Calculated properties

| crystal | case | method | remark | net growth per cycle (GPC) of Mo at 100 °C [atoms/nm²] |
|---|---|---|---|---|
| thermal (plasma-free) ALD of Mo on Mo(110), MoO$_2$Br$_2$ + H$_2$O chemistry | doses: 10 Pa for 2 s then 100 Pa for 10 s, with 5 s purges | a mean-field microkinetic model on optB88-vdW//rev-vdW-DF2 (worse than guessing on published processes) | this model missed its lab check; saturation is unsure, as dense layers rebuild the surface; no growth of Mo, with solid MoBr2 favoured; that may be false, as this functional puts deposition too far uphill | 0.00 |